We ran HSE on a neutral selenium antisite on the tellurium site (site 6 of 7) in ordered Sn0.125Ge0.875Se0.125Te0.875 (space group P1) (32-atom simulation cell, with respect to the elemental phases) (remark: doubtful: it includes the strain energy of another functional's geometry) and found that its E_form is -0.24 eV.

We ran GGA-PBEsol on a neutral Ag vacancy in Ba6AgN (space group R-3) (32-atom cell, from the pure elements) and found that its E_form is 0.30 eV.

When a neutral rhodium antisite on the germanium site (5-fold site) in AlRh4La2Ge3 (space group P-4m2) (30-atom simulation cell, with respect to the elemental phases) is calculated with vdW-DF-cx (remark: doubtful: it includes the strain energy of another functional's geometry), the E_form is 1.91 eV.

We ran r2SCAN+SOC on a neutral mercury vacancy defect in HgAg2GeS2Te2 (space group Fmm2) (32-atom simulation cell, with respect to the elemental phases) (remark: doubtful: it includes the strain energy of another functional's geometry) and found that its E_form is 0.84 eV.

When a neutral potassium vacancy defect in KIBr2 (space group R-3m) (28-atom simulation cell, with respect to the elemental phases) is calculated with LDA (remark: doubtful: it includes the strain energy of another functional's geometry), the E_form is 4.35 eV.

When a neutral tantalum antisite on the lead site in TaAlPb2O6 (space group R-3) (40-atom simulation cell, with respect to the elemental phases) is calculated with r²SCAN, the E_form is 2.94 eV.

We ran r2SCAN+SOC on a neutral Ca vacancy (12-fold site) in Ca5Ag (space group C2/m) (36-atom cell, Ca-rich) (remark: doubtful: it includes the strain energy of another functional's geometry) and found that its E_form is 1.10 eV.

We ran SOGGA on a neutral Pt-on-La antisite in La2Pt4Ga3Al (space group P-4m2) (30-atom cell, from the pure elements) (remark: doubtful: it includes the strain energy of another functional's geometry) and found that its E_form is 3.65 eV.